Computed values

With HSE06, we obtain for the V_B–V_N center in cubic BN (charge +1, spin 1/2, about Cs symmetry, nucleus: N with 4 B at 1.56 to 1.58 Å, 2.44 Å from the atom with the most spin, mean of 2 alike) a smallest-magnitude principal value of the ¹⁴N hyperfine tensor of 4.70 MHz, a ¹⁴N principal hyperfine coupling constant (middle by magnitude) of 4.76 MHz, a largest-magnitude principal value of the ¹⁴N hyperfine tensor of 12.2 MHz and a core-polarization contribution to the ¹⁴N isotropic hyperfine coupling constant of -2.26 MHz. With PBE0-D3(BJ), we obtain for the gas-phase reaction TaHF4 → TaF4 + H a Ta-H internuclear distance to the outgoing ligand in the undissociated reactant of 1.739 Å, a sum of Wiberg-Mayer bond orders to the leaving ligand of 0.87, a relaxed force constant of the dissociating bond of 226 N/m, a q_Bader(LG), reactant (LG = leaving group) of -0.38 e and an electronic dissociation energy to unrelaxed fragments of 319 kJ mol⁻¹.